Simulation summary

1. Ni2Al3 (P-3m1), P migration by the interstitial mechanism, at rest P takes a site of Al and pushes that atom out, in the fastest direction, within the (001) plane, under 1 bar of P2, as if the solution stayed dilute and no compound formed: r2SCAN+rVV10 + harmonic transition-state theory on rescaled r2SCAN geometries and vibrations (remark: not checked against measurements; one saddle of the network is mostly a move of host atoms, with an assumed prefactor) base-10 logarithm of the permeability in atoms per meter per second at 400 °C 12.5, base-10 logarithm of the permeability in atoms per meter per second at 800 °C 14.5
2. charge-compensated Gd-doped tetragonal ZrO<sub>2</sub> (P42/nmc) with Gd on 12.5% of cation sites and vacancies on 3.12% of O sites, lattice-matched to the polar phase's (001) plane under 0% biaxial strain, own minimum-energy orientation, cation disorder from a single Zr<sub>28</sub>Gd<sub>4</sub>O<sub>62</sub> SQS: r²SCAN (remark: the same calculation in r2SCAN+rVV10 missed its lab check; a more distorted form of the stress-free polar phase is lower; the tetragonal cell is distorted, and is tetragonal only on average) energy difference from the polar Pca2_1 film, E − E<sub>film</sub>(Pca2_1) -23.1 meV per formula unit
3. ZrSiO4 (I41/amd), F on O's site, charge 0, spin 1/2, about Cs symmetry, nucleus: O with 1 Si at 1.63 Å and 2 Zr at 2.20 to 2.26 Å, 2.26 Å from the atom with the most spin: HSE06 (remark: this charge is never the stable one) ¹⁷O HFC principal value A<sub>ii</sub> (lowest in magnitude) 4.80 MHz, principal component of A(¹⁷O) with the second-largest magnitude 6.74 MHz, ¹⁷O principal hyperfine coupling constant (largest in magnitude) 6.76 MHz, core-polarisation term of the isotropic ¹⁷O HFCC -0.83 MHz
4. transition state for the gas-phase ligand-exchange reaction WO2Cl2 + GeH4 → WH(O)2Cl + GeH3Cl, singlet reaction channel: ωB97X-D3(BJ) magnitude of ν<sub>imag</sub> 268 cm-1, length of the additional W-Ge bond between the two reactants 3.23 angstrom, Mayer bond order of the additional W–Ge bond between the two reactants 0.15, net Hirshfeld charge on the first reactant moiety -0.19 e